GdYO₃ (space group P3m1); r2SCAN (remark: doubtful: it includes the strain energy of another functional's geometry); formation enthalpy -3.81 eV/atom
IrCu (space group P6̄m2); LDA; formation enthalpy 0.15 eV/atom
AuBiTe₂ (space group P3m1); PBEsol+D3(BJ) (remark: doubtful: it includes the strain energy of another functional's geometry); formation enthalpy 0.18 eV/atom
Ni₂AgInBi (space group P3m1); SevenNet-0 (machine-learned potential); formation enthalpy 0.02 eV/atom
Pb₃SnTi₂O₉ (space group P4/mmm); PBE (remark: doubtful: it includes the strain energy of another functional's geometry); formation enthalpy -1.93 eV/atom
Lu₂RuFeSi₂ (space group P4̄m2); TPSS (remark: doubtful: it includes the strain energy of another functional's geometry); formation enthalpy -0.73 eV/atom
MoSeTe (space group P63mc); LDA; formation enthalpy -0.46 eV/atom
PtPd₂NiGe₂ (space group P4̄m2); PBE; formation enthalpy -0.46 eV/atom
Sc₂Co₃As₄ (space group I4/mmm); PBE; formation enthalpy -0.67 eV/atom
Li₇VAs₄ (space group C2/c); PBEsol; formation enthalpy -0.62 eV/atom
Cd2SeTe (space group R3m); MACE-MPA-0 (machine-learned potential); formation enthalpy -0.55 eV/atom
TmTiFe₁₀Ni (space group Imm2); PBE; formation enthalpy -0.12 eV/atom
Nb2CSi (space group Pmmn); r2SCAN; formation enthalpy -0.38 eV/atom
VTa2NbSe8 (space group Pmmm); LDA (remark: doubtful: it includes the strain energy of another functional's geometry); formation enthalpy -0.61 eV/atom
Ga3Al2P3As2 (space group R3m); PBEsol; formation enthalpy -0.42 eV/atom
SbBP2 (space group P-4m2); PBE; formation enthalpy 0.16 eV/atom